Q: What does PET-MAD-S 1.6 (machine-learned potential) give for Ge5Si3 in P3m1 (+1.2% uniaxial strain along [1-100])?
A: The volume per atom is 21.9 Å³ per atom.

Q: What does DFT (PBE) give for Pb7S6Se in C2/m (+2% uniaxial strain along [001])?
A: The volume per atom is 27.7 Å³ per atom.